Calculations on V_Al^0 in Ga2AlAs2Sb in Imm2 (30-atom cell, from the pure elements) with PBEsol yield a formation energy of 2.21 eV.
With PBEsol, we obtain for V_Cu^0 (8-fold site) in NiCu3Al4 in Pmmm (32-atom cell, from the pure elements) a formation energy of 0.19 eV.
Calculations on V_O^0 (site 6 of 6) in ordered Mg0.5Zn0.5O in Amm2 (24-atom cell, from the pure elements) with MACE-MPA-0 (machine-learned potential) yield a formation energy of 6.58 eV.
Calculations on V_Mo^0 (site 1 of 2) in ordered W0.5Mo0.5N in Pmm2 (32-atom cell, from the pure elements) with r2SCAN (remark: doubtful: it includes the strain energy of another functional's geometry) yield a formation energy of -1.20 eV.
With MACE-MPA-0 (machine-learned potential), we obtain for V_O^0 (site 2 of 3) in SiO2 in Imma (36-atom cell, O-rich) a formation energy of 6.00 eV.
Calculations on Sn_S^0 in shandite Ni3Sn2S2 (28-atom cell, from the pure elements) with optB88-vdW (remark: doubtful: it includes the strain energy of another functional's geometry) yield a formation energy of 2.27 eV.
Calculations on V_Ta^0 (site 1 of 4) in Sc5Ta5Ge6 in Pm (32-atom cell, from the pure elements) with PET-OMAD-S (machine-learned potential) yield a formation energy of 1.81 eV.
With PBE, we obtain for V_Cd^0 (next to 3 Se and 1 Te) in Cd3SeTe2 in P3m1 (24-atom cell, from the pure elements) a formation energy of 2.80 eV.
Calculations on V_B^0 (7-fold site) in alpha-rhombohedral B (48-atom cell, from the pure elements) with r2SCAN yield a formation energy of 3.27 eV.
Calculations on V_C^0 (site 1 of 3) in Hf5NbC6 in P-3m1 (48-atom cell, from the pure elements) with r2SCAN yield a formation energy of 1.93 eV.
Calculations on V_Te^0 (site 2 of 8) in Sb6SeTe8 in P1 (30-atom cell, from the pure elements) with PBE yield a formation energy of 1.41 eV.
With PET-OMAD-S (machine-learned potential), we obtain for V_Se^0 in ordered NbS1.5Se0.5 in P3m1 (24-atom cell, from the pure elements) (remark: doubtful: it includes the strain energy of another functional's geometry) a formation energy of 2.42 eV.